DFT results

## PbTe2 (I4/mcm), (100) surface, 10.3 Å film
MS1 results
density of electronic states g(E) within roughly 0.2 eV on either side of the Fermi level: 0.093 states/eV per atom

## monoclinic Y6ZnSe5 (010) surface (C2/m), 6.1 Å film
r²SCAN+SOC results
density of electronic states g(E) within roughly 0.2 eV on either side of the Fermi level: 0.529 states/eV per atom

## MgGa3 (Pm-3m), (111) surface, 11.9 Å film
r²SCAN results
density of electronic states g(E) within roughly 0.2 eV on either side of the Fermi level: 0.322 states/eV per atom

## monoclinic Fe2Ni5 (100) surface (C2/m), 5.0 Å film
GGA-PBEsol results
density of electronic states g(E) within roughly 0.2 eV on either side of the Fermi level: 1.215 states/eV per atom
spin polarisation of the electronic states near the Fermi level: -70.25 %
largest on-site spin moment: 2.753 μ_B

## tetragonal Sc2ZrIn (100) surface (I4/mmm), 6.6 Å film
LDA results
density of electronic states g(E) within roughly 0.2 eV on either side of the Fermi level: 1.795 states/eV per atom

## tetragonal Nb5Pd4Au (110) surface (P4/mmm), 5.9 Å film
r²SCAN+SOC results
density of electronic states g(E) within roughly 0.2 eV on either side of the Fermi level: 0.771 states/eV per atom

## HfNb6Mo2, (001) slab, about 9 Å thick (on the ordered crystal's own axes)
r²SCAN results
density of electronic states g(E) within roughly 0.2 eV on either side of the Fermi level: 0.934 states/eV per atom

## FeCo2Al3 (P4/mmm), (101) surface, 10.7 Å film
GGA-PBEsol results
density of electronic states g(E) within roughly 0.2 eV on either side of the Fermi level: 0.625 states/eV per atom
spin polarisation of the electronic states near the Fermi level: -15.67 %
largest on-site spin moment: 1.901 μ_B

## tetragonal TiIn3 (100) surface (I4/mmm), 4.2 Å film
HISS results
remark: doubtful
density of electronic states g(E) within roughly 0.2 eV on either side of the Fermi level: 0.614 states/eV per atom

## Ir2Rh, (001) slab, about 11 Å thick, with Au for the outermost Rh
rev-vdW-DF2 results
density of electronic states g(E) within roughly 0.2 eV on either side of the Fermi level: 1.215 states/eV per atom

## tetragonal ScTaGa (001) surface (P4/nmm), 14.9 Å film
r²SCAN results
remark: doubtful
density of electronic states g(E) within roughly 0.2 eV on either side of the Fermi level: 0.448 states/eV per atom

## VCr2Mn (I4/mmm), (100) surface, 8.0 Å film
GGA-PBEsol results
density of electronic states g(E) within roughly 0.2 eV on either side of the Fermi level: 1.115 states/eV per atom

## CaCo2Si2N (I4/mmm), (100) surface, 3.7 Å film
r²SCAN results
density of electronic states g(E) within roughly 0.2 eV on either side of the Fermi level: 0.482 states/eV per atom
largest on-site spin moment: 1.248 μ_B

## orthorhombic TiTa2Ge6 (001) surface (C222), 13.5 Å film
GGA-PBEsol results
density of electronic states g(E) within roughly 0.2 eV on either side of the Fermi level: 0.695 states/eV per atom

## tetragonal SrMg4 (100) surface (I4/m), 10.8 Å film
r²SCAN results
remark: doubtful: the cells may differ in a second way, such as a distortion that only some of them made, so their differences needn't come from the stated change
density of electronic states g(E) within roughly 0.2 eV on either side of the Fermi level: 0.590 states/eV per atom

## tetragonal Fe5Al4Si (110) surface (P4/mmm), 8.0 Å film
GGA-PBEsol results
density of electronic states g(E) within roughly 0.2 eV on either side of the Fermi level: 0.949 states/eV per atom
spin polarisation of the electronic states near the Fermi level: -51.93 %
largest on-site spin moment: 1.965 μ_B

## trigonal Pt3Pd2Cu (10-10) surface (P-3m1), 7.1 Å film
r²SCAN results
density of electronic states g(E) within roughly 0.2 eV on either side of the Fermi level: 1.436 states/eV per atom

## hexagonal Fe3Al (10-10) surface (P6_3/mmc), 8.8 Å film
r²SCAN results
density of electronic states g(E) within roughly 0.2 eV on either side of the Fermi level: 0.577 states/eV per atom
spin polarisation of the electronic states near the Fermi level: -39.45 %
largest on-site spin moment: 2.893 μ_B

## tetragonal Hf5CoZn4 (P4/mmm)
LDA results
density of electronic states g(E) within roughly 0.2 eV on either side of the Fermi level: 0.484 states/eV per atom

## tetragonal Sc3Ru2Cu (P4/mmm)
r²SCAN-L results
density of electronic states g(E) within roughly 0.2 eV on either side of the Fermi level: 0.603 states/eV per atom

## tetragonal TaW2Mo (110) surface (P4mm), 6.7 Å film
HSE06 results
density of electronic states g(E) within roughly 0.2 eV on either side of the Fermi level: 0.757 states/eV per atom

## MgPd2As, (001) slab, about 8 Å thick (on the ordered crystal's own axes)
HSE06 results
density of electronic states g(E) within roughly 0.2 eV on either side of the Fermi level: 0.356 states/eV per atom

## tetragonal Ti2CuH2 (100) surface (I4/mmm), 9.3 Å film
HSEsol results
density of electronic states g(E) within roughly 0.2 eV on either side of the Fermi level: 0.343 states/eV per atom

## tetragonal PrFe2Si2 (101) surface (I4/mmm), 3.6 Å film
r²SCAN results
density of electronic states g(E) within roughly 0.2 eV on either side of the Fermi level: 0.540 states/eV per atom
spin polarisation of the electronic states near the Fermi level: 16.85 %
largest on-site spin moment: 1.644 μ_B